Simulation summary

reaction Co(iPr-dad)2* → Co(CH3CH(CH3)NCHCNCH(CH3)CH3)(iPr-dad)* + H* on Si-terminated CoSi2(111) precovered with 4.0 I per nm², 1.49 nm² cell, iPr-dad: 1,4-diisopropyl-1,4-diazabutadiene / optB88-vdW//rev-vdW-DF2 (remark: the same calculation in rev-vdW-DF2 missed its lab check on clean surfaces' barriers) / intrinsic activation energy of the surface step, from the adsorbed reactant 1.25 eV / transition-state energy referenced to the vapour-phase reactant -0.42 eV / change in apparent activation energy relative to the clean surface, both measured from the gas phase 0.36 eV
MoO<sub>2</sub>F<sub>2</sub>* → MoOF<sub>2</sub>* + O* on Mo(110) already carrying 10.7 × 10¹⁴ CO/cm², A = 1.12 nm² / optB88-vdW//rev-vdW-DF2 (remark: the same calculation in rev-vdW-DF2 missed its lab check on clean surfaces' barriers; the layer rearranges into a higher form than its reference, and a lower one may exist) / intrinsic activation energy of the surface step, from the adsorbed reactant 1.08 eV
reaction (Cp)* → cyclo[CCHCHCHCH]* + H* on Al-terminated D023-ZrAl3(110) / RPBE//rev-vdW-DF2 / intrinsic activation energy of the surface step, from the adsorbed reactant 1.41 eV
the reaction Ru(cod)(CO)3* → Ru(CO)3* + cod* on Ru(0001) precovered with 10.1 H per nm², 1.59 nm² cell, cod: 1,5-cyclooctadiene / r2SCAN+rVV10//rev-vdW-DF2 (remark: the same calculation in rev-vdW-DF2 missed its lab check on clean surfaces' barriers; a bond is so stretched that an adsorbate may be little more than its pieces; a ligand is bound by another atom than usual; the search may have missed a lower arrangement of the layer; only an estimate, as no saddle converged) / intrinsic activation energy of the surface step, from the adsorbed reactant 2.67 eV
reaction Ti(N(CH3)2)2Cl2* → Ti(N(CH3)2)2Cl* + Cl* on Si-terminated C54-TiSi2(111) precovered with 8.8 Cl per nm², A = 1.36 nm² / rev-vdW-DF2 (remark: this method missed its lab check on clean surfaces' barriers; the surface itself rearranges; the layer rearranges into a lower form than its reference; the barrier may be too high, as the path starts above the reactants' lowest state; the saddle has no imaginary mode on a rigid slab; counts from the reactant's rearranged layer; the top may be too high, as its layer is in a higher form than the reactant's; the search may have missed a lower arrangement of the layer; may include a further rebuilding of the surface) / intrinsic activation energy of the surface step, from the adsorbed reactant 1.77 eV
the reaction SiH3Cl* → SiH3* + Cl* on Ni/Si-terminated NiSi(111) precovered with 6.9 Cl per nm², 1.16 nm² cell / r2SCAN+rVV10//rev-vdW-DF2 (remark: the same calculation in rev-vdW-DF2 missed its lab check on clean surfaces' barriers; the surface itself rearranges; the layer rearranges into a higher form than its reference, and a lower one may exist; DFT didn't follow the whole path) / intrinsic activation energy of the surface step, from the adsorbed reactant 1.32 eV / transition-state energy referenced to the vapour-phase reactant 0.98 eV
reaction Al(C<sub>2</sub>H<sub>5</sub>)<sub>2</sub>(dmap)* → Al(C<sub>2</sub>H<sub>5</sub>)<sub>2</sub>* + dmap* on Al-terminated NiAl(100), dmap: 1-dimethylamino-2-propoxide / optB88-vdW//rev-vdW-DF2 (remark: the same calculation in rev-vdW-DF2 missed its lab check) / intrinsic activation energy of the surface step, from the adsorbed reactant 0.40 eV / transition-state energy referenced to the vapour-phase reactant -2.02 eV
MoBr<sub>4</sub>* → MoBr<sub>3</sub>* + Br* over Si-terminated tetragonal MoSi<sub>2</sub>(112) in the presence of 4.0 N(CH<sub>3</sub>)<sub>2</sub> per nm², A = 1.24 nm² / optB88-vdW//rev-vdW-DF2 (remark: the same calculation in rev-vdW-DF2 missed its lab check on clean surfaces' barriers; an adsorbed state may be short-lived; the surface itself rearranges; the layer rearranges into a higher form than its reference, and a lower one may exist; the path may rise further; only an estimate, as no saddle converged) / intrinsic activation energy of the surface step, from the adsorbed reactant 1.20 eV
reaction Al(CH3CH(CH2)CH3)I* → AlI* + CH3CH(CH2)CH3* on Al/Cu-terminated θ-CuAl2(101) / RPBE//rev-vdW-DF2 / intrinsic activation energy of the surface step, from the adsorbed reactant 0.99 eV
CH<sub>3</sub>CH<sub>2</sub>I* → CH<sub>3</sub>CHI* + H* on Rh(111) already carrying 9.9 × 10¹⁴ CO/cm², A = 1.01 nm² / RPBE//rev-vdW-DF2 (remark: the reactant is unbound in this method, so this means little) / intrinsic activation energy of the surface step, from the adsorbed reactant 1.79 eV
reaction Al(iPr-amd)I2* → AlI2* + iPr-amd* on Al/Cu-terminated η2-CuAl(001) (axes b < c < a), iPr-amd: N,N'-diisopropylacetamidinate / optB88-vdW//rev-vdW-DF2 (remark: the same calculation in rev-vdW-DF2 missed its lab check) / intrinsic activation energy of the surface step, from the adsorbed reactant 0.40 eV / transition-state energy referenced to the vapour-phase reactant -1.76 eV
the reaction SiHF2* → SiHF* + F* on Si-terminated Mo5Si3(110) / r2SCAN+rVV10//rev-vdW-DF2 (remark: the same calculation in rev-vdW-DF2 missed its lab check) / intrinsic activation energy of the surface step, from the adsorbed reactant 1.18 eV
decomposition of chemisorbed or physisorbed CH<sub>3</sub>CH<sub>2</sub>CHC to surface-bound CH<sub>3</sub>CHCHC and H on Al/Ru-terminated RuAl(110) / r2SCAN+rVV10//rev-vdW-DF2 (remark: the same calculation in rev-vdW-DF2 missed its lab check; the slab's lower magnetic state isn't used) / intrinsic activation energy of the surface step, from the adsorbed reactant 0.58 eV
splitting of surface-bound NbCl<sub>5</sub> into adsorbed NbCl<sub>4</sub> and one chlorine adatom on the silicon-terminated (10-12) face of NbSi<sub>2</sub> precovered with 16.9 niobium atoms per square nanometer, A = 1.53 nm² / r2SCAN+rVV10//rev-vdW-DF2 (remark: the same calculation in rev-vdW-DF2 missed its lab check on clean surfaces' barriers; the surface itself rearranges; the layer rearranges into a lower form than its reference; an adsorbed state may be short-lived; it may split as it lands; counts from the reactant's rearranged layer; the top may be too high, as its layer is in a higher form than the reactant's; the layer is metastable; only an estimate, as no saddle converged; the top lies below the separated reactants or products) / intrinsic activation energy of the surface step, from the adsorbed reactant -0.12 eV
ligand loss from adsorbed Ir(cyclo[C(CH<sub>2</sub>CH<sub>2</sub>)CHCHCHCH])(chd) to give Ir(chd)* and cyclo[C(CH<sub>2</sub>CH<sub>2</sub>)CHCHCHCH]* on Ir(100), chd: 1,3-cyclohexadiene / r2SCAN+rVV10//rev-vdW-DF2 (remark: the same calculation in rev-vdW-DF2 missed its lab check; an adsorbate's ring lies on the surface, and has nearly left its metal) / intrinsic activation energy of the surface step, from the adsorbed reactant 0.76 eV
elementary step cyclo[CCH<sub>2</sub>CHCHCH]* → cyclo[CCHCHCHCH]* + H* on the Hf/N-terminated HfN(100) surface / optB88-vdW//rev-vdW-DF2 (remark: the same calculation in rev-vdW-DF2 missed its lab check) / intrinsic activation energy of the surface step, from the adsorbed reactant 0.74 eV
Al(C<sub>2</sub>H<sub>5</sub>)(acac)* → Al(C<sub>2</sub>H<sub>5</sub>)* + acac* on the Al-terminated Ni<sub>2</sub>Al<sub>3</sub>(10-11) surface, acac: acetylacetonate / rev-vdW-DF2 (remark: this method missed its lab check) / intrinsic activation energy of the surface step, from the adsorbed reactant 1.26 eV
SiH<sub>3</sub>Cl* scission to SiH<sub>2</sub>Cl* + H* over Ni-terminated δ-phase Ni<sub>2</sub>Si (100) (lattice axes b < a < c) carrying 5.7 preadsorbed CO per nm², A = 1.05 nm² / optB88-vdW//rev-vdW-DF2 (remark: the same calculation in rev-vdW-DF2 missed its lab check on clean surfaces' barriers; the layer rearranges into a higher form than its reference, and a lower one may exist; it may split as it lands) / intrinsic activation energy of the surface step, from the adsorbed reactant 0.05 eV
reaction SiH2Cl2* → SiH2Cl* + Cl* on Si-terminated PtSi(011) (axes b < a < c) precovered with 3.8 CH3 per nm², A = 1.58 nm² / rev-vdW-DF2 (remark: this method missed its lab check on clean surfaces' barriers) / intrinsic activation energy of the surface step, from the adsorbed reactant 0.40 eV / E<sub>a</sub>,rev (from separately adsorbed products) 1.79 eV / transition-state energy referenced to the vapour-phase reactant -0.03 eV / change in apparent activation energy relative to the clean surface, both measured from the gas phase -0.10 eV
surface reaction WO<sub>2</sub>Cl<sub>2</sub>_ad → WO<sub>2</sub>Cl_ad + Cl_ad on Si-terminated WSi<sub>2</sub>(112) (tetragonal phase) in the presence of 18.5 coadsorbed W per nm², A = 1.24 nm² / r2SCAN+rVV10//rev-vdW-DF2 (remark: the same calculation in rev-vdW-DF2 missed its lab check on clean surfaces' barriers; the surface itself rearranges; an adsorbed state may be short-lived; it may split as it lands; the layer is metastable) / intrinsic activation energy of the surface step, from the adsorbed reactant 0.46 eV
ring-opening step cyclo[CCHCHCHCHCH]* -> CHCHCHCHCHC* on the Co(0001) surface / optB88-vdW//rev-vdW-DF2 (remark: the same calculation in rev-vdW-DF2 missed its lab check) / intrinsic activation energy of the surface step, from the adsorbed reactant 0.74 eV
reaction Ti(N(CH3)2)2Cl2* → Ti(CH3NCH2)(N(CH3)2)Cl2* + H* on Al-terminated γ-TiAl(110) precovered with 3.7 CH3CH(CH2)CH3 per nm², A = 1.37 nm² / rev-vdW-DF2 (remark: this method missed its lab check on clean surfaces' barriers; the surface itself rearranges; the barrier may be too high, as the path starts above the reactants' lowest state; the layer rearranges into a higher form than its reference, and a lower one may exist; may include a further rebuilding of the surface) / intrinsic activation energy of the surface step, from the adsorbed reactant 2.07 eV
the reaction SiHCl3* → SiCl3* + H* on Co/Si-terminated CoSi(100) precovered with 0.6 iPr-dad per nm², 1.56 nm² cell, iPr-dad: 1,4-diisopropyl-1,4-diazabutadiene / r2SCAN+rVV10//rev-vdW-DF2 (remark: the same calculation in rev-vdW-DF2 missed its lab check on clean surfaces' barriers; the energy of spin polarization is rev-vdW-DF2's; the slab's lower magnetic state isn't used) / intrinsic activation energy of the surface step, from the adsorbed reactant 0.31 eV / transition-state energy referenced to the vapour-phase reactant -1.72 eV
cyclo[CH(SiI<sub>2</sub>)CHCHCHCH]* → cyclo[CH(SiI)CHCHCHCH]* + I* on the Si-terminated HfSi(210) surface (b < c < a setting) / r2SCAN+rVV10//rev-vdW-DF2 (remark: the same calculation in rev-vdW-DF2 missed its lab check) / intrinsic activation energy of the surface step, from the adsorbed reactant 0.02 eV